Computed values

Crystal, Symmetry, Case, Theory, Remark, Result
SrPdF6, R-3m, "(11-20) surface plane, t_film = 14.5 Å", HISS, -, theoretical min. direct gap 5.250 eV
Ag8Sn, I4/mmm, -, HSE06 hybrid DFT, -, theoretical band-gap energy 0.00 eV
CrPd4, -, "slab cut parallel to the (001) plane, ~8 Å thick, outermost Cr replaced by Ta", HSE06 hybrid DFT, -, work function Φ 4.61 eV
Cu3Sn, P63/mmc, "Ca substituting for Sn, 1 in 6", PET-OMat-S (machine-learned potential), -, substitution energy -0.07 eV
PtAu4Ag, Cmc21, "(110) surface plane, t_film = 8.4 Å", rMS-RPBEl, doubtful, density of states within about 0.2 eV of the Fermi energy 0.460 states/eV per atom
BeHgZn2Te4, I-4, "neutral Li interstitial, 32-atom cell, from the pure elements", HSE06 hybrid DFT, doubtful: it includes the strain energy of another functional's geometry, defect formation energy 0.54 eV
MgAuZn2, I4/mmm, "substitutional cadmium on the zinc site (Cd_Zn), sublattice concentration 1/16", r2SCAN meta-GGA, doubtful, density of states within about 0.4 eV of the Fermi energy 0.227 states/eV per atom
Cs2ZrSe3, Cmcm, "neutral selenium vacancy defect (Vac_Se) (6-fold site), 24-atom host supercell, chemical potentials taken from the elemental phases", r2SCAN meta-GGA, -, defect formation energy 3.98 eV
TiTa2Mo5, I4/mmm, -, BEEF-vdW, -, density of states within about 0.4 eV of the Fermi energy 0.821 states/eV per atom
CoNiSi2, Pmc21, "(010) surface plane, t_film = 5.8 Å", r2SCAN meta-GGA, -, specific surface energy 3.25 J m⁻²
FePt2, -, "slab cut parallel to the (10-10) plane, ~13 Å thick, outermost Fe replaced by Ru", DFT-LDA, -, total magnetic moment per atom 0.81 Bohr magnetons per atom
AgCu2, P-3m1, "(11-20) surface plane, t_film = 4.0 Å", SG4, -, work function Φ 4.27 eV
Sc4SSe5, C2/m, "neutral S-on-Se antisite (site 1 of 3), 30-atom cell", DFT-LDA, -, density of states within about 0.4 eV of the Fermi energy 0.187 states/eV per atom
Li3PO4, I-42m, -, TASK, -, conduction-band effective mass 0.69 mₑ
NbAl2, P2/m, -, r2SCAN meta-GGA, -, mean atomic volume 16.1 A^3/atom
Ta4Cu3, P6/mmm, -, HSE06 hybrid DFT, -, theoretical band-gap energy 0.00 eV
Cd3SSe2, Cc, "(010) surface, 6.4 Å film", HSE06 hybrid DFT, -, theoretical min. direct gap 2.381 eV
K2Cu3Ge5O14, P-1, -, PBEsol+D3(BJ), -, largest local spin magnetic moment μ_spin 0.598 μ_B
NiWO4, P21/c, "(001) surface plane, t_film = 10.0 Å", PBEsol+DMFT, -, maximum long-time d-shell magnetic moment in the paramagnetic phase 1.863 μ_B; maximum equal-time d-shell moment 1.907 μ_B
IrCoPbO6, P-31m, -, DFT (PBEsol), -, mean atomic volume 11.8 A^3/atom
TiSn2S6, P-31m, "sheet, 2 layers", DFT-LDA, -, energy of cleavage 0.24 J m⁻²
NbPt2SeS2Te3, Cm, -, vdW-DF2, doubtful: it includes the strain energy of another functional's geometry, E_form -0.25 eV per atom
YSc7N8, Fm-3m, -, HISS, -, theoretical widest DOS gap near the Fermi level EF 1.451 eV; theoretical ε(lowest unoccupied) − ε(highest occupied) 1.451 eV
La2CoCuO6, R-3, "(11-20) surface plane, t_film = 10.9 Å", r2SCAN meta-GGA, doubtful, ionization potential (IP) 5.52 eV
Rb2NaMnF6, -, "slab cut parallel to the (100) plane, ~12 Å thick, outermost F replaced by H", DFT (PBEsol), -, largest local spin magnetic moment μ_spin 3.656 μ_B
TiTaWAl, F-43m, "(110) surface, 4.5 Å film", PET-OMat-S (machine-learned potential), -, specific surface energy 2.12 J m⁻²
SiSSe, C2/m, "substitutional arsenic on the sulfur site (As_S), 25% As substitution", r²SCAN+D3(BJ), doubtful, theoretical widest DOS gap near the Fermi level EF 1.006 eV
ThP2S6, P42/m, "neutral phosphorus vacancy defect (Vac_P), 36-atom host supercell, chemical potentials taken from the elemental phases", r²SCAN+D3(BJ)-ATM, -, defect formation energy 3.14 eV
Mg4Ag3Ga, P4/mmm, "substitutional tin on the magnesium site (Sn_Mg) (8-fold site), sublattice concentration 1/16", r2SCAN meta-GGA, doubtful, density of states within about 0.4 eV of the Fermi energy 0.308 states/eV per atom
Pt2Cu, R-3m, -, DFT (PBEsol), -, density of states within about 0.2 eV of the Fermi energy 0.939 states/eV per atom; average Fermi velocity 4.873 10⁵ m/s
Ca2Sc2AlZn7, Cmm2, dopants close together, DFT (PBEsol), "doubtful: the average over energy may be far from the value at the Fermi level itself, and can even change the other way", density of states within about 0.4 eV of the Fermi energy 0.575 states/eV per atom
SrAg2Zn2, P4/nmm, "(100) surface, 4.5 Å film", BEEF-vdW, doubtful, density of states within about 0.2 eV of the Fermi energy 0.439 states/eV per atom